Formula  Space group  System  Functional  Density of states N(E) averaged over approximately EF ± 0.4 eV [states/eV per atom]
Sc6GeAs2Te3  P-1  neutral Ge-on-Sc antisite (next to 2 As, 1 Ge and 3 Te), 36-atom cell  r2SCAN  0.353